the aqueous cleavage of the Si-N bond of Si(OH)3-NH2 (a cluster model of silicon nitride) by HF (1 further explicit water, etchant at 1 mol/L, associative path) was studied in r2SCAN-D4/SMD//B3LYP-D4 (remark: this method missed its lab check), where its Gibbs free energy of association of the separated reactants into the reactant complex at 25 °C equals -3.3 kJ/mol, its relative Gibbs energy of TS1 (Si-F formation, 25 °C, separated reactants taken as zero) equals 19.2 kJ/mol, its G(adduct intermediate) − G(separated reactants) at 25 °C equals -57.3 kJ/mol, its ΔG_TS2 relative to the free reactants (Si-N breaking, T = 25 °C) equals -39.9 kJ/mol and its product-complex free energy at 25 °C, referenced to the free reactants equals -61.7 kJ/mol. An O atom (bonded to 3 In and 1 Zn; 2.51 Å from the defect) at an O vacancy holding two H (charge 0; as two H on metals; the missing O was bonded to 1 In, 1 Ga and 2 Zn; nearest metals Ga at 1.6 Å, Zn at 1.9 Å, In at 2.5 Å, Zn at 2.7 Å and Zn at 3.4 Å) in non-crystalline In–Ga–Zn oxide with [In]:[Ga]:[Zn] = 4:2:3 was studied in HSE06 on r2SCAN geometries (remark: such values missed their lab check; a learned potential made the glass), where its C_Q (e²qQ/h) of ¹⁷O equals 4.03 MHz. Within DFT (PBEsol), the band of the skeletal bend at C bonded to Ni, O and Rh (mixed with the skeletal bend at Ni bonded to three C and three Rh; skeletal bend at Rh bonded to C, Ni and 9 Rh; the higher in wavenumber of 2 such; 3 modes per cell) at the reacting site after the step Ni(CO)4 → Ni(CO)3* + CO* on bare Rh(111) (1.0 nm² cell) (remark: such values missed their lab check in r2SCAN+rVV10; the product may have lower forms) is found to have an intensity-weighted mean harmonic frequency of 399 cm⁻¹. the aqueous conversion of [Zr(C4H5NO4)(OH)2(H2O)2] (distorted pentagonal bipyramidal, singlet, ligand bound by 1 amine N and 2 carboxyl O) to [Zr(C4H5NO4)(OH)2(H2O)] (octahedral, singlet, ligand bound by 1 amine N and 2 carboxyl O) (balanced by liquid water; ligand, in any protonation state: L-aspartate) was studied in ωB97M-V/SMD//B3LYP-D4 with no outer waters (remark: not checked against measurements), where its standard ΔG at 25 °C equals -1.4 kJ/mol. Within transition-state theory with Eckart tunneling on PBE0-D3(BJ)//ωB97X-D3(BJ), SiH2ClCH3 + SiH4 → SiH3Cl + SiH3CH3 (gas-phase ligand exchange) (remark: not checked against measurements) is found to have a log₁₀[k∞(100 °C)/(cm³ molec⁻¹ s⁻¹)] of -49.5, a log₁₀[k∞(200 °C)/(cm³ molec⁻¹ s⁻¹)] of -41.9, a log₁₀[k∞(300 °C)/(cm³ molec⁻¹ s⁻¹)] of -37.0 and a log₁₀[k∞(400 °C)/(cm³ molec⁻¹ s⁻¹)] of -33.5. Within r2SCAN ΔSCF on r2SCAN+rVV10 geometries, an F atom (bonded to Ir of the surface; one of 2 alike) of reacted SF4 (split into F2OS (with O from the slab, on Ir) and 2 × F (on Ir)) on Ir(111) with a quarter monolayer of O adsorbed at fcc hollows in a (2×2) pattern (surface coverage 0.98 nm⁻²) (remark: not checked against measurements; other products may be lower) is found to have a ΔEB(F 1s) + Φ(adsorbate-free surface), relative to the average over 4 F bonded to S in gaseous SF4 of -6.39 eV, an initial-state part of the F 1s shift (relative to F bonded to S in gaseous SF4, a mean over 4 such atoms, after adding the adsorbate-free surface's work function) of -2.43 eV and a final-state (screening) part of the F 1s shift (relative to F bonded to S in gaseous SF4, a mean over 4 such atoms, after adding the adsorbate-free surface's work function) of -3.96 eV. A B atom occupying a Si lattice site neighboring a C atom occupying a Si lattice site in beta-silicon nitride (space group P6_3/m) (M_tot = 1 μ_B at q = 0, M_tot = 0 μ_B at q = -1, metastable state at q = -1) was studied in hybrid DFT (HSE06) (remark: the pair isn't bound at some charges; from an extrapolated curve; such barriers missed their lab check, and real ones can be far lower), where its classical barrier for hole capture at charge state -1 (configuration-coordinate diagram) equals 0.20 eV. Within rev-vdW-DF2, the reaction AlCl4* → AlCl3* + Cl* on Al/Cu-terminated θ-CuAl2(101) (remark: this method missed its lab check) is found to have a reaction barrier measured from the adsorbed reactant of 0.07 eV.